Calculated properties

r2SCAN meta-GGA run on NbMoCr4 (space group F-43m) finished: net magnetic moment μ = 0.19 μ_B/atom
r2SCAN meta-GGA run on GdYF6 (space group P-6) finished: net magnetic moment μ = 0.88 μ_B/atom
r2SCAN meta-GGA run on Y4MgNi (space group C2/c) finished: net magnetic moment μ = 0.00 μ_B/atom
r2SCAN meta-GGA run on MgVRh (space group I4/mmm) finished: net magnetic moment μ = 0.00 μ_B/atom
r2SCAN meta-GGA run on Ti3Fe (space group Immm) finished: net magnetic moment μ = 0.12 μ_B/atom
r2SCAN meta-GGA run on BaMgRhIn2 (space group P4/mmm) finished: net magnetic moment μ = 0.14 μ_B/atom
r2SCAN meta-GGA run on CaNpZrO6 (space group P-31c) finished: net magnetic moment μ = 0.11 μ_B/atom
r2SCAN+U+rVV10 run on Rb2CrSnCl6 (space group C2/m) finished: net magnetic moment μ = 0.00 μ_B/atom
r2SCAN+rVV10 run on C12H14CuN4O5 (space group C2) finished: net magnetic moment μ = 0.00 μ_B/atom
r2SCAN meta-GGA run on MgNbCo2 (space group P4/mmm) finished: net magnetic moment μ = 0.00 μ_B/atom
r2SCAN+U+rVV10 run on KFeAuI5 (space group C2/c) finished: net magnetic moment μ = 0.00 μ_B/atom
r2SCAN+U run on CaNi2(PO4)2 (space group C2/c) finished: net magnetic moment μ = 0.00 μ_B/atom